Calculated properties

Crystal  Case  Theory  Remark  E$_{B}$(Zr 3d5/2) (adsorbate-free surface E$_{vac}$ = 0, calibrated to one experimental line) [eV]
hydroxylated m-ZrO$_{2}$(-111) at a bridging OH coverage of 4.5 nm⁻²  surface Zr atom (bonded to 6 O, and to N of the adsorbate; 1.5 Å below the adsorbate-free surface's top heavy atom; one of 2 alike) beside the adsorbed product of the step O-Zr(C5H5)(NMe2)2* + O3 → O-Zr(NMe2)2(C5H5O3)* (earlier: ZrCp(NMe2)3 binds at O-H and loses NMe2 as HNMe2), coverage 0.75 × 10¹⁴ cm⁻²  PBEsol ΔSCF on r²SCAN+rVV10 geometries  its lab check passed, but had no case like this; its calibration, in a metal, may not carry over; the product may have lower forms; less sure for a transition metal in a compound  185.68